Simulation summary

- Ca2C2I (P-1): r²SCAN 400–700 nm absorption cross section per volume of a sphere in water in the small-particle limit 9.1 μm²/μm³, 700–1350 nm absorption cross section per volume of a sphere in water in the small-particle limit 16 μm²/μm³
- monoclinic Y$_3$PtAl$_3$ (C2/m): r²SCAN 400–700 nm absorption cross section per volume of a sphere in water in the small-particle limit 24 μm²/μm³, 700–1350 nm absorption cross section per volume of a sphere in water in the small-particle limit 6.9 μm²/μm³